Simulation summary

formula & system & theory & remark & result \\
\hline
Ir(111) (clean surface) & Sn atom (bonded to Ir of the surface) of intact adsorbed SnCl4, coverage = 0.98/nm2 & r2SCAN ΔSCF on r2SCAN+rVV10 geometries & its lab check passed, but had no case like this; partly dissociated, with a bond stretched by over 18%; its calibration, in a metal, may not carry over; at best metastable, as a reacted form is lower & Sn 3d5/2 binding energy (referenced to the Fermi level, calibrated to one measured line) 485.23 eV \\
α-cristobalite SiO2(101) surface with 4.9 single silanol groups per nm² & Sn atom (in C5H15N2O3Sn; bonded to O and 2 N, and to O of the surface) of the adsorbed product of the step O-SnMe(NMe2)2* + O3 → O-Sn(NMe2)2(OOOMe)* (earlier: SnMe(NMe2)3 binds at O-H and loses NMe2 as HNMe2), coverage = 0.61/nm2 & PBEsol ΔSCF on r2SCAN+rVV10 geometries & its lab check passed, but had no case like this; its calibration, in a metal, may not carry over; the product may have lower forms & Sn 3d5/2 core ionization energy (relative to the vacuum level of the surface with no adsorbate, calibrated using one experimental peak) 492.77 eV \\
bare Cu(111) & Sn atom (bonded to 4 F) of intact adsorbed SnF4, coverage 1.14 per nm² & PBEsol ΔSCF on r2SCAN+rVV10 geometries & its lab check passed, but had no case like this; partly dissociated, with a bond stretched by over 18%; its calibration, in a metal, may not carry over & Sn 3d5/2 binding energy (referenced to the Fermi level, calibrated to one measured line) 486.46 eV \\
hydroxylated SnO2(110) surface of rutile carrying 4.7 terminal plus 4.7 bridging OH per nm² & Sn atom (in C2H8NOSn; bonded to O and N, and to 3 O of the surface) of the adsorbed product of the step (O)2Sn(NMe2)2* + H2O → (O)2Sn(NMe2)(OH)* + HNMe2 (earlier: Sn(NMe2)4 binds at O-H and loses NMe2 as HNMe2, then the grafted group loses NMe2 as HNMe2 to another O-H), coverage = 0.78/nm2 & r2SCAN ΔSCF on r2SCAN+rVV10 geometries & its lab check passed, but had no case like this; one NMe2 had taken a further hydrogen beforehand, which the equation doesn't show; its calibration, in a metal, may not carry over; the product may have lower forms & Sn 3d5/2 core ionization energy (relative to the vacuum level of the surface with no adsorbate, calibrated using one experimental peak) 492.52 eV \\